First-principles data

PBEsol ΔSCF on HSE06 geometries predicts that an O atom (bonded to 1 H at 0.98 Å, 1 Ga at 1.97 Å, 1 Zn at 2.02 Å and 1 In at 2.42 Å; bonded to the added H; 1.6 Å into the amorphous In3GaZn2O8 from the interface) at an In vacancy with added H (charge +1; spin moment 1 μB; 1.6 Å into the amorphous In3GaZn2O8 from the interface) in a stack of amorphous Al2O3 on amorphous In3GaZn2O8 (remark: atoms' shifts narrowly missed their lab check; one small model of the interface; the passivant doesn't stay bonded at the defect) has an initial-state part of the O 1s shift (relative to the mean line inside the amorphous In3GaZn2O8 without the defect) of 0.79 eV and a final-state (screening) part of the O 1s shift (relative to the mean line inside the amorphous In3GaZn2O8 without the defect) of 0.87 eV.
r²SCAN on HSE06 geometries predicts that a defect pair of an O vacancy defect and substitutional Y on the Zr site in monoclinic ZrO2 (P2_1/c) (charge 0, spin 1/2, on the O site with 3 Zr at a mean 2.09 Å, about C1 symmetry, nucleus: O with 2 Zr at 2.03 to 2.07 Å and 1 Y at 2.24 Å, 3.67 Å from the atom with the most spin) (remark: in a test radical the isotropic part was over 25% off the all-electron value) has an isotropic ¹⁷O hyperfine coupling a of -7.53 MHz and an axial ¹⁷O hyperfine coupling b (A∥ = a + 2b) of -2.06 MHz.
BEEF-vdW on rev-vdW-DF2 geometries predicts that an ordered monolayer of the carboxylic acid C8H8O2 (R-COOH → RCOO* + H*, R = benzyl, H* on a surface anion) on clean (-111) surface of monoclinic HfO2 (4.58 molecules/nm², 2 per cell) (remark: not checked against measurements) has a reaction energy per molecule (from the uncoated surface and the gas, negative if favourable) of -1.78 eV.
DFT-PBEsol gives the band of the antisymmetric N-H stretch of hydrogen-bonded NH2 bonded to Si (one mode per cell) at the reacting site after the step N-H* + HfCl4 → N-HfCl3* + HCl on NH2/NH-terminated β-Si3N4(10-10) (4.5 NH2 nm⁻², 4.5 NH nm⁻²) (cell area 1.3 nm²) (remark: such values missed their lab check in r2SCAN+rVV10; the product may have lower forms) a harmonic wavenumber of 3435 cm-1.